Simulation summary

Within r2SCAN+U, the osmium vanadium fluoride OsVF6 in R-3, No. 148 is found to have an enthalpy of formation of -2.34 eV atom⁻¹.
the magnesium cobalt oxide MgCoO2 in Fd-3m, No. 227 was studied in r2SCAN+U, where its computed smallest valence-to-conduction band separation at the same k-point equals 2.57 eV.
Within DFT (r2SCAN), Ni3Zn2Al in P4/mmm is found to have an incompressibility of 171 GPa.
intermetallic ZrGa4 in I4/mmm, No. 139 was studied in DFT (PBE), where its computed bandgap equals 0.00 eV.